Simulation summary

[transition-state theory on ωB97M-V//r2SCAN+rVV10] methylated amorphous SiO2 (a model of SiOCH), with 2.8 Si-CH3 and 1.4 OH per nm², carrying the product of O-H* + RuCp2 → O-Ru(C5H5)* + CpH, reaction Ru(C5H5)* + H2 → RuH* + CpH, supercell area 1.45 nm², p_gas = 10 Pa (remark: not checked against measurements; a lower path may exist; a spin crossing wasn't calculated; its electronic state is in doubt; one patch of a glass that a learned potential made; the product can fall back, so it assumes a further step that takes 1 s; the slab may have a lower form; with estimated vibrations): log10 of the net rate per site in s⁻¹ at 150 °C, ignoring competing reactions = -13.6, log10 of the net rate per site in s⁻¹ at 250 °C, ignoring competing reactions = -13.1, log10 of the net rate per site in s⁻¹ at 350 °C, ignoring competing reactions = -12.8, log10 of the net rate per site in s⁻¹ at 450 °C, ignoring competing reactions = -11.6
[transition-state theory on optB88-vdW//r2SCAN+rVV10] amorphous Si3N4 surface with 4.3 NH2 nm⁻² and 4.3 NH nm⁻², reaction Ru(tmm)(CO)3 → Ru(tmm)(CO)2* + CO (Ru(tmm)(CO)3 = tricarbonyl(trimethylenemethane)ruthenium) at a full inhibitor layer of methanesulfonic acid (bound by MeSO3H + NH2* → CH3SO3* + NH3; 3.4 per nm²), less one molecule per cell,, supercell area 1.16 nm², p_gas = 10 Pa (remark: not checked against measurements; an unconfirmed saddle; its edge-sharing tetrahedra may be unusually reactive; one patch of a glass that a learned potential made; the slab has a lower form; with estimated vibrations): log10 of the net rate per site in s⁻¹ at 150 °C, ignoring competing reactions = -13.2, log10 of the net rate per site in s⁻¹ at 250 °C, ignoring competing reactions = -10.7, log10 of the net rate per site in s⁻¹ at 350 °C, ignoring competing reactions = -9.0